wurtzite GaN [P63mc], interstitial W, charge +1, spin 1/2, about Cs symmetry, nucleus: Ga with 4 N at 1.89 to 1.98 Å and 1 W at 2.71 Å, 2.71 Å from the atom with the most spin
functional: HSE06
remark: the sign means little, as η is near 1
⁶⁹Ga quadrupolar coupling constant CQ: -26.0 MHz
electric field gradient asymmetry parameter: 0.97